First-principles data

We ran r2SCAN + Landauer transport on the twin boundary in TaN (WC-type, twin plane (22-41)) (remark: this method missed its lab check on pure metals' clean boundaries; sensitive to the cell, as the crystal has few channels) and found that its ASR (area-specific resistance) is 61.0 fΩ m², its average reflection probability R is 67.6 % and its Landauer–Büttiker conductance per unit area is 0.01109 ×10¹⁵ S/m².
We ran r2SCAN + Landauer transport on the CsCl-type IrAl(110) / 4 atomic planes of rock-salt TiN(001) / CsCl-type IrAl(110) junction (listed from the bottom up, matched at 7:10:7 surface cells, strained by up to 0.6%, each crystal's close-packed rows turned from the last one's by 9° then 9°) (remark: this method missed its lab check on sharp joins of pure metals; an idealized interface) and found that its ASR (area-specific resistance) is 13.7 fΩ m², its average reflection probability R is 80.8 % and its Landauer–Büttiker conductance per unit area is 0.05886 ×10¹⁵ S/m².
We ran r2SCAN + Landauer transport on the Σ13 (510)[001] symmetric tilt grain boundary in fcc Ag (remark: this method missed its lab check) and found that its ASR (area-specific resistance) is 0.122 fΩ m², its average reflection probability R is 9.54 % and its Landauer–Büttiker conductance per unit area is 0.7852 ×10¹⁵ S/m².
When the CsCl-type IrAl(110) / O (15.8 atoms/nm²) / CsCl-type IrAl(110) stack (bottom-to-top order, close-packed directions parallel) is calculated with LAK + Landauer transport (remark: the same calculation in r2SCAN missed its lab check on sharp joins of pure metals; an idealized interface; a lower structure may exist), the ASR (area-specific resistance) is 225 fΩ m², the average reflection probability R is 98.4 % and the Landauer–Büttiker conductance per unit area is 0.004376 ×10¹⁵ S/m².
When the (22-43)[1-100] symmetric tilt grain boundary in hcp Zr is calculated with PBEsol + Landauer transport (remark: the same calculation in r2SCAN missed its lab check; may depend on the cell's size), the ASR (area-specific resistance) is 2.36 fΩ m², the average reflection probability R is 55.8 % and the Landauer–Büttiker conductance per unit area is 0.2366 ×10¹⁵ S/m².
We ran LAK + Landauer transport on the Mo2N (fcc metal with ordered N in half of its octahedral holes)(001) / fcc Rh(111) junction (bottom-up sequence, lattice matching 5:15 (surface cells), largest strain 1.9%, in-plane rotation of close-packed rows 4° per successive crystal) (remark: the same calculation in r2SCAN missed its lab check on sharp joins of pure metals; an idealized interface; may not be converged) and found that its ASR (area-specific resistance) is 1.86 fΩ m², its average electron backscattering probability at the interface for incidence from the lower Mo2N is 54.2 %, its mean reflection coefficient for electrons arriving from the top Rh layer is 83.6 % and its Landauer–Büttiker conductance per unit area is 0.3701 ×10¹⁵ S/m².
We ran PBEsol+SOC + Landauer transport on the Σ59 (7-13)[11-2] symmetric tilt grain boundary in fcc Au (remark: the same calculation in r2SCAN missed its lab check; a lower structure may exist) and found that its ASR (area-specific resistance) is 0.289 fΩ m², its average reflection probability R is 20.4 % and its Landauer–Büttiker conductance per unit area is 0.7070 ×10¹⁵ S/m².